formula; symmetry; functional; result; observed
Li₂SiTe₃; Imm2; HSE06; "lattice parameter a 4.177 Å; cell parameter along the b axis 13.04 Å; c 6.455 Å; ρ 4.013 g/cc; mean nearest-neighbour distance 2.566 Å; average nearest-neighbor distance around Si (CN = 4) 2.547 Å"; -
LiCaCl₃; R3c; HSE06; "lattice parameter a 6.694 Å; c 18.32 Å; ρ 2.150 g/cc; mean nearest-neighbour distance 2.527 Å; average nearest-neighbor distance around Li (CN = 6) 2.648 Å"; -
stannic sulfide; I4̄2d; r2SCAN; "lattice parameter a 5.897 Å; c 9.933 Å; ρ 3.516 g/cc; mean nearest-neighbour distance 2.409 Å; average nearest-neighbor distance around Sn (CN = 4) 2.409 Å"; SnS2 (hexagonal, P-3m1): density = 4.51 g/cm³
Sc₂ZrO; P6₃/mmc; r2SCAN; "lattice parameter a 3.194 Å; c 15.83 Å; ρ 4.681 g/cc; mean nearest-neighbour distance 2.491 Å; average nearest-neighbor distance around Zr (CN = 12) 3.214 Å"; -
Ca₂Sn₂AsP; P4mm; r2SCAN; "lattice parameter a 4.217 Å; c 8.919 Å; ρ 4.434 g/cc; mean nearest-neighbour distance 2.653 Å; average Sn nearest-neighbor distance 2.512 Å"; -
ScTi₃P₂; I4mm; r2SCAN; "lattice parameter a 3.650 Å; c 14.06 Å; ρ 4.440 g/cc; mean nearest-neighbour distance 2.610 Å; average nearest-neighbor distance around Ti (CN = 5) 2.608 Å"; -
AgGa₃As₂Se₂; P4̄m2; HSE06; "lattice parameter a 4.001 Å; c 11.99 Å; ρ 5.404 g/cc; mean nearest-neighbour distance 2.476 Å; average nearest-neighbor distance around As (CN = 4) 2.451 Å"; -
dimanganese nitride; Pnnm; PBEsol; "lattice parameter a 4.320 Å; cell parameter along the b axis 4.680 Å; c 2.758 Å; ρ 7.379 g/cc; mean nearest-neighbour distance 1.907 Å; average nearest-neighbor distance around Mn (CN = 3) 1.907 Å"; Mn2N (phase not stated): density = 6.51 g/cm³ (X-ray)